DFT-HSE06 predicts that a cadmium-on-indium substitution (14-fold site) in SrSc2In3 (P4/mmm) (site fraction 1/12) has a near-Fermi-level density of states (DOS, window half-width ≈ 0.4 eV) of 0.506 states/eV per atom.